Simulation summary

Within PBEsol, monoclinic Ag2 La1 Na1 Zn2 (#8) (-0.8% [010] uniaxial strain) is found to have a volume of 21.2 Å³ per atom. Within PET-OMat-S (machine-learned potential), rhombohedral C2 Hf1 W1 (#166) is found to have a volume of 11.4 Å³ per atom.